Calculated properties

PBE+D3(BJ) run on Nb2SSe2Te (P3m1), on the lattice of Mo2SSe2Te finished: mean nearest-neighbour (NN) spacing = 2.561 angstrom, average Nb-site bond length (6 nearest neighbors) = 2.593 angstrom
PBE+D3(BJ) run on ZrReS4 (P-6m2), on the lattice of MoReS4 finished: mean nearest-neighbour (NN) spacing = 2.443 angstrom, average Zr-site bond length (6 nearest neighbors) = 2.490 angstrom
GGA-PBE run on CrVO3 (R3c), +3% shear strain between [1-100] and [11-20] finished: mean nearest-neighbour (NN) spacing = 1.962 angstrom, minimum first-shell coordination distance d_min of Cr = 1.965 angstrom, longest center-to-vertex distance in the Cr coordination polyhedron = 2.045 angstrom
GGA-PBEsol run on Nb4C3Si (P63/mmc), +3.6% shear strain between [0001] and [1-100] finished: mean nearest-neighbour (NN) spacing = 2.227 angstrom, minimum first-shell coordination distance d_min of C = 2.141 angstrom, longest center-to-vertex distance in the C coordination polyhedron = 2.279 angstrom
GGA-PBEsol run on cubic dititanium carbide, +1% biaxial strain in the (001) plane, other dimensions held finished: mean nearest-neighbour (NN) spacing = 2.093 angstrom, minimum first-shell coordination distance d_min of Ti = 2.093 angstrom, longest center-to-vertex distance in the Ti coordination polyhedron = 2.100 angstrom
GGA-PBEsol run on IrSi (iridium monosilicide) (P213), +1% uniaxial strain along [001], other dimensions held finished: mean nearest-neighbour (NN) spacing = 2.467 angstrom, minimum first-shell coordination distance d_min of Si = 2.467 angstrom, longest center-to-vertex distance in the Si coordination polyhedron = 2.958 angstrom
GGA-PBE run on CrTaO2S2 (Cmmm), on the lattice of CrVO2S2 finished: mean nearest-neighbour (NN) spacing = 2.060 angstrom, average Ta-site bond length (2 nearest neighbors) = 1.966 angstrom
r²SCAN run on VSiC2 (P3m1), on the lattice of WSiC2 finished: mean nearest-neighbour (NN) spacing = 1.926 angstrom, average V-site bond length (4 nearest neighbors) = 1.997 angstrom
GGA-PBEsol run on BiInBr6, two-dimensional (2D) nanosheet, +1.2% biaxial strain in its plane finished: mean nearest-neighbour (NN) spacing = 2.715 angstrom, thickness t measured between outermost atomic centres = 3.170 angstrom, minimum first-shell coordination distance d_min of Br = 2.692 angstrom, longest center-to-vertex distance in the Br coordination polyhedron = 2.872 angstrom
GGA-PBE run on In4AlGa3N7P (Pm), +4.5% biaxial strain in the (001) plane, other dimensions held finished: mean nearest-neighbour (NN) spacing = 2.099 angstrom, minimum first-shell coordination distance d_min of P = 2.332 angstrom, longest center-to-vertex distance in the P coordination polyhedron = 2.533 angstrom
GGA-PBE run on Ba2OCl2 (Cmmm), on the lattice of Ba2OBr2 finished: mean nearest-neighbour (NN) spacing = 2.977 angstrom, average Cl-site bond length (12 nearest neighbors) = 3.631 angstrom
GGA-PBEsol run on MnTiCl6, two-dimensional (2D) nanosheet, -2.4% biaxial strain in its plane finished: mean nearest-neighbour (NN) spacing = 2.355 angstrom, thickness t measured between outermost atomic centres = 2.758 angstrom, minimum first-shell coordination distance d_min of Ti = 2.342 angstrom, longest center-to-vertex distance in the Ti coordination polyhedron = 2.342 angstrom
GGA-PBEsol run on Ba2ZrGeO6 (I4/mmm), on the lattice of Ba2ZrPbO6 finished: mean nearest-neighbour (NN) spacing = 2.238 angstrom, average Ge-site bond length (6 nearest neighbors) = 2.039 angstrom
GGA-PBE run on A15 V3Sn (Pm-3n), +1.5% biaxial strain in the (001) plane, other dimensions held finished: mean nearest-neighbour (NN) spacing = 2.553 angstrom, minimum first-shell coordination distance d_min of V = 2.468 angstrom, longest center-to-vertex distance in the V coordination polyhedron = 3.088 angstrom
GGA-PBE run on Bi3InSe3Te3, two-dimensional (2D) nanosheet finished: mean nearest-neighbour (NN) spacing = 2.897 angstrom, thickness t measured between outermost atomic centres = 7.446 angstrom, lattice parameter a = 4.241 angstrom, b-axis lattice constant = 7.484 angstrom, average In-site bond length (6 nearest neighbors) = 3.094 angstrom
GGA-PBE run on HfZr4TiN6 (Cm), -3.6% biaxial strain in the (100) plane, other dimensions held finished: mean nearest-neighbour (NN) spacing = 2.173 angstrom, minimum first-shell coordination distance d_min of Zr = 2.176 angstrom, longest center-to-vertex distance in the Zr coordination polyhedron = 2.315 angstrom
GGA-PBE run on AuIn4 (Ccce), +1.5% biaxial strain in the (001) plane, other dimensions held finished: mean nearest-neighbour (NN) spacing = 2.924 angstrom, minimum first-shell coordination distance d_min of Au = 2.924 angstrom, longest center-to-vertex distance in the Au coordination polyhedron = 2.927 angstrom
GGA-PBEsol run on NiPt (P-6m2), +3.6% uniaxial strain along [0001], other dimensions held finished: mean nearest-neighbour (NN) spacing = 2.664 angstrom, minimum first-shell coordination distance d_min of Pt = 2.664 angstrom, longest center-to-vertex distance in the Pt coordination polyhedron = 2.682 angstrom
GGA-PBEsol run on Zr4Al2CN (P-3m1), +2.4% biaxial strain in the (0001) plane, other dimensions held finished: mean nearest-neighbour (NN) spacing = 2.475 angstrom, minimum first-shell coordination distance d_min of Zr = 2.281 angstrom, longest center-to-vertex distance in the Zr coordination polyhedron = 2.299 angstrom
GGA-PBEsol run on Fe3Co2Pt (P-3m1), +3.38% shear strain between [11-20] and [0001] finished: mean nearest-neighbour (NN) spacing = 2.419 angstrom, minimum first-shell coordination distance d_min of Co = 2.383 angstrom, longest center-to-vertex distance in the Co coordination polyhedron = 3.072 angstrom
GGA-PBEsol run on NbMoAs2 (P-6m2), +1.2% shear strain between [1-100] and [11-20] finished: mean nearest-neighbour (NN) spacing = 2.589 angstrom, minimum first-shell coordination distance d_min of As = 2.561 angstrom, longest center-to-vertex distance in the As coordination polyhedron = 2.688 angstrom
r²SCAN run on HfPtS2Se2, two-dimensional (2D) nanosheet, +3.2% biaxial strain in its plane finished: mean nearest-neighbour (NN) spacing = 2.496 angstrom, thickness t measured between outermost atomic centres = 2.992 angstrom, minimum first-shell coordination distance d_min of Pt = 2.445 angstrom, longest center-to-vertex distance in the Pt coordination polyhedron = 2.543 angstrom
GGA-PBEsol run on Rb4AgFeF8 (C2/m), +2% uniaxial strain along [010], other dimensions held (remark: not the ground state) finished: mean nearest-neighbour (NN) spacing = 2.273 angstrom, minimum first-shell coordination distance d_min of Fe = 1.904 angstrom, longest center-to-vertex distance in the Fe coordination polyhedron = 2.159 angstrom
GGA-PBEsol run on CaGa2Al2 (Imm2), on the lattice of SrGa2Al2 finished: mean nearest-neighbour (NN) spacing = 2.730 angstrom, average Ca-site bond length (16 nearest neighbors) = 3.438 angstrom